orthorhombic In2 Sc1 Zn1 (space group Cmcm)
functional: r2SCAN+rVV10
density of states within about 0.2 eV of the Fermi energy: 0.326 states/eV per atom

(100)-oriented tetragonal Ba1 Ge3 Pd1 surface (space group I4mm), thickness t = 6.8 Å
functional: HSE12s
density of states within about 0.2 eV of the Fermi energy: 0.406 states/eV per atom

tetragonal Au1 Ca2 N1 Ni1 (space group P4/mmm)
functional: r²SCAN
a: 5.002 Å
c lattice constant: 3.591 Å

trigonal Al1 Co2 Si2 (space group P-3m1), Ir atom occupying an Al lattice site, on 1 of 6 sublattice sites
functional: MS-PBEl
remark: doubtful: it includes the strain energy of another functional's geometry
substitution energy E_sub: 2.14 eV

rhombohedral Hf2 Mg2 Pt3 (space group R-3m)
functional: GGA-PBEsol
remark: without LO-TO splitting
top zone-centre optical mode: 287 cm-1

(100)-oriented tetragonal Hf1 Pd2 Pt1 surface (space group I4/mmm), thickness t = 5.9 Å
functional: BEEF-vdW
remark: doubtful: it includes the strain energy of another functional's geometry
specific surface energy: 1.93 J m-2

(11-20)-oriented hexagonal Pt2 Si1 Sr1 surface (space group P6_222), thickness t = 4.1 Å
functional: r2SCAN+SOC
work function Φ: 3.08 eV

monoclinic N4 Nb1 O4 Ta3 (space group Cm)
functional: r²SCAN
remark: doubtful
m_e*: 1.47 mₑ